Computed values

Compound, Symmetry, Case, Method, Remark, Result
LiNbO3-type TaLiO3, -, Rh substitutional on Li, DD-RSH-CAM, less sure for a partly filled d or f shell; an unsure finite-size correction, transition level above valence band (+5/+3) 1.44 eV; transition level below conduction band (+5/+3) 5.10 eV
amorphous In-Ga oxide (In:Ga = 3:1), -, "O atom (bonded to 3 In; 2.56 Å from the defect) at an O vacancy (charge +2; the missing O was bonded to 4 In; nearest metals In at 2.2 Å, In at 2.4 Å, In at 2.7 Å, In at 2.7 Å and In at 3.3 Å)", r²SCAN, "not checked against measurements; a learned potential made the glass; includes a lasting rearrangement of the glass; without the cell's charged background, about 0.2 eV higher per unit of positive charge; with the core hole its sign may differ", initial-state O 1s binding-energy shift (relative to its element's mean in the defect-free film) -0.29 eV; initial-state O 1s binding-energy shift (relative to the same atom without the defect) 0.17 eV
a-InGaZnO (In:Ga:Zn = 1:4:1), -, "O atom (of a hydroxyl; neighbours Ga at 1.93 Å (which has 4 O), Ga at 1.98 Å (5 O); H at 1.003 Å; 1.0 Å from the defect) at interstitial H (charge +1; as a hydroxyl; nearest metals Ga at 2.3 Å, Ga at 2.4 Å, Ga at 2.7 Å, Ga at 3.0 Å and Ga at 3.0 Å)", r²SCAN, such values missed their lab check; a learned potential made the glass, quadrupole coupling C_Q of ¹⁷O 5.03 MHz; field-gradient asymmetry η 0.52
In2O3, Ia-3, "bixbyite-type structure, in tension along [111], other stresses relaxed", RPBE, not checked against measurements; earlier instabilities weren't tested, engineering tensile strain at the peak stress 11.1 %
rhombohedral LaAlO3, R-3c, "Fe on Al's site, net spin 5 μB at charge 0 and 4 μB at charge -1", HISS, -, mass-weighted displacement ΔQ between the charge states (0/-1) 1.97 amu^½ Å; largest displacement of an atom between the charge states (0/-1) 0.09 Å
COH on the Si-terminated ZrSi2(021) surface (axes c < a < b), -, -, rev-vdW-DF2, this method missed its lab check, "formation energy (against CH4(g), H2O(g) and H2(g)) 1.92 eV"
"freestanding Hf0.5Zr0.5O2 membrane with (011) faces and 8 cation layers, derived from the polar oIII polymorph (Pca2_1)", -, "c-axis polarization, plane-by-plane Hf/Zr alternation, 2 extra F⁻ on the + surface and as many F in place of O on the − surface per 37 Å² cell", r2SCAN+rVV10, not checked against measurements; it may have no barrier to the lower form; only metastable, vacuum level at the polarization's positive face minus that at its negative face 0.22 eV
corundum (Al2O3), -, "pair made of a Si substitutional on Al and an O interstitial, charge 0, spin 1/2, about C1 symmetry, nucleus: Al with 6 O at 1.83 to 2.06 Å, 2.31 Å from the atom with the most spin", PBEsol on HSE06 geometries, this charge is never the stable one; the isotropic part lacks core polarization, isotropic ²⁷Al hyperfine coupling a -14.4 MHz; axial ²⁷Al hyperfine coupling b (A∥ = a + 2b) 0.94 MHz
rhombohedral Bi2Se3, -, interstitial Cl atom, HSE06, -, "distance from the Cl atom to its nearest neighbour, Se (charge +1) 2.66 Å"
amorphous Ga-Zn-O with Ga:Zn = 1:2, -, "O atom (neighbours Ga at 1.88 Å (which has 4 O), Zn at 1.98 Å (4 O), Zn at 2.00 Å (4 O), Zn at 2.04 Å (4 O)), defect-free quenched configuration #6, spectral broadening 1 eV, measured ZnO peak used as the energy calibration standard", r2SCAN with half a core hole, not checked against measurements; a learned potential made the glass, peak cross-section of the O K-edge absorption (1st of 2 peaks) 1.79 Mb; peak cross-section of the O K-edge absorption (2nd of 2 peaks) 0.44 Mb
MoI* dissociation to Mo* + I* on Si-precovered (11.8 nm⁻²) Si-terminated Mo3Si(110), -, slab cell with a surface area of 1.35 nm², optB88-vdW//rev-vdW-DF2, "the same calculation in rev-vdW-DF2 missed its lab check on clean surfaces' barriers; the surface itself rearranges; the barrier may be too high, as the path starts above the reactants' lowest state", activation barrier from the adsorbed reactant 0.66 eV; reverse activation barrier from the separately adsorbed products 0.22 eV
C on O's site with added H near the interface of amorphous HfO2 on amorphous InGa3Zn2O8, -, 6.8 Å into the amorphous InGa3Zn2O8 from interface 2, r²SCAN, one site in one model; shallow levels aren't counted; the passivant doesn't stay bonded at the defect; includes a wider rearrangement of the stack, stable charge across the gap of amorphous InGa3Zn2O8 7 e